Simulation summary

## Al2GaScO6 (R3, no. 146), neutral Al-site vacancy (VAl) (site 1 of 2), 40-atom cell
GGA-PBEsol results
calculated largest energy gap near the Fermi level: 4.568 eV
calculated HOMO-LUMO energy gap ΔEHL: 0.000 eV